Calculated properties

When PdMn8 (I4/mmm) is calculated with r2SCAN (remark: doubtful: a missing or small moment may come from starting with too little spin, or none), the lowest optical phonon frequency at Γ (imaginary shown as negative) is 120.8 1/cm.

We ran PBEsol on Hf2 In1 Mo1 (P4/mmm, No. 123) and found that its lowest optical phonon frequency at Γ (imaginary shown as negative) is 92.25 1/cm.

When Ge1 Si7 (Cm, No. 8) (biaxially strained by -2.4% in the (001) plane, cell otherwise fixed) is calculated with PET-OMAD-S (machine-learned potential), the lowest optical phonon frequency at Γ (imaginary shown as negative) is 72.22 1/cm.

We ran PBEsol on hafnium(IV) nitride (Hf$_{3}$N$_{4}$) (R$\bar{3}$m, No. 166) and found that its lowest optical phonon frequency at Γ (imaginary shown as negative) is 62.77 1/cm.

When thallium bismuth sulfide (TlBiS$_{2}$) (R3m, No. 160) (lattice parameters set to TlBiSe$_{2}$ values) is calculated with r2SCAN, the lowest optical phonon frequency at Γ (imaginary shown as negative) is 27.83 1/cm.

When Pt1 S1 Se3 Zr1 (P3m1, No. 156) (biaxial ε$_{∥}$ = +0.75%, (0001) plane) is calculated with r2SCAN+D3(BJ), the lowest optical phonon frequency at Γ (imaginary shown as negative) is 27.16 1/cm.

We ran r2SCAN on SrBaCu2As2 (P-3m1) and found that its lowest optical phonon frequency at Γ (imaginary shown as negative) is 77.76 1/cm.

When Co3 N1 Pt1 (Pm$\bar{3}$m, No. 221) is calculated with PBEsol, the lowest optical phonon frequency at Γ (imaginary shown as negative) is 110.7 1/cm.

When Na2AuH5 (I4mm) is calculated with PET-OMat-S (machine-learned potential), the lowest optical phonon frequency at Γ (imaginary shown as negative) is 101.9 1/cm.

We ran PBEsol+D3(BJ) on TiSe (P63/mmc) (-0.5% uniaxial strain along [0001]) and found that its lowest optical phonon frequency at Γ (imaginary shown as negative) is 186.2 1/cm.

When Mo2 Ta1 Ti1 (Fm$\bar{3}$m, No. 225) is calculated with LDA, the lowest optical phonon frequency at Γ (imaginary shown as negative) is 190.4 1/cm.

When Al1 As2 In3 P2 (Amm2, No. 38) is calculated with PET-MAD-S 1.6 (machine-learned potential), the lowest optical phonon frequency at Γ (imaginary shown as negative) is 46.68 1/cm.

When BiSAt (P21/m) is calculated with BEEF-vdW, the lowest optical phonon frequency at Γ (imaginary shown as negative) is 34.02 1/cm.

When Cd3 O4 Zn1 (P$\bar{4}$3m, No. 215) (biaxial ε$_{∥}$ = +0.5%, (110) plane) is calculated with WC, the lowest optical phonon frequency at Γ (imaginary shown as negative) is 71.99 1/cm.

When Cd2 Hg1 Se1 Te2 (Cm, No. 8) (shear strain of +1.12% between the [001] and [010] directions) is calculated with Stillinger-Weber (force field), the lowest optical phonon frequency at Γ (imaginary shown as negative) is 55.96 1/cm.

When LuFClI (R3m) (on the lattice of LaFClI) is calculated with HSE06+D3(BJ), the lowest optical phonon frequency at Γ (imaginary shown as negative) is 41.37 1/cm.

When Zr4HfRu (P4/mmm) is calculated with HSE06, the lowest optical phonon frequency at Γ (imaginary shown as negative) is 66.76 1/cm.

When Hf2ZrTe3H6 (Cm) is calculated with PBEsol, the lowest optical phonon frequency at Γ (imaginary shown as negative) is 111.2 1/cm.

When Al2 N5 Sb3 (I$\bar{4}$m2, No. 119) is calculated with HSE06, the lowest optical phonon frequency at Γ (imaginary shown as negative) is -41.22 1/cm.

We ran r2SCAN on Ba2 Pd1 Sr3 (Immm, No. 71) (biaxial ε$_{∥}$ = -1.6%, (001) plane) and found that its lowest optical phonon frequency at Γ (imaginary shown as negative) is 30.02 1/cm.

We ran HSE12s on Al1 Cu1 Ir1 Zr1 (F$\bar{4}$3m, No. 216) and found that its lowest optical phonon frequency at Γ (imaginary shown as negative) is 89.48 1/cm.

When Al3 As1 B1 P3 (Pm, No. 6) is calculated with HSE06, the lowest optical phonon frequency at Γ (imaginary shown as negative) is 88.28 1/cm.

When Cd3 Si2 Sn2 Sr2 Zn1 (C2, No. 5) (lattice parameters set to Sr$_{2}$ZnCd$_{3}$Ge$_{2}$Si$_{2}$ values) is calculated with r2SCAN, the lowest optical phonon frequency at Γ (imaginary shown as negative) is -66.08 1/cm.

When RhScBr6 (C2) (on the lattice of RhAlBr6) is calculated with r2SCAN+D3(BJ), the lowest optical phonon frequency at Γ (imaginary shown as negative) is 68.36 1/cm.